| Formula | Case | Theory | Remark | Result |
|---|---|---|---|---|
| aqueous conversion of [Mn(OH)3(H2O)3] (octahedral, quintet) to [Mn(OH)3(H2O)] (square planar, quintet) | balanced by liquid water | PBE0-D3(BJ)/SMD//B3LYP-D4 with no outer waters | not checked against measurements | ΔG°(25 °C) 6.4 kJ/mol |
| perovskite SrTiO3 with 6 La for Sr and 6 Al for Ti in 8 formula units | one quasi-random cell, stress-free, space group Ama2, pseudocubic axes a ≤ b ≤ c | DFT-LDA | not checked against measurements; omits the quantum motion that keeps real SrTiO3 non-polar; includes local shifts around the defects | average polar displacement of Ti along a 0.000 Å; mean polar displacement Δ_Ti along b 0.029 Å; average polar displacement of Ti along c 0.029 Å; ionic contribution to the polarization based on formal charges 0.4 μC/cm2 |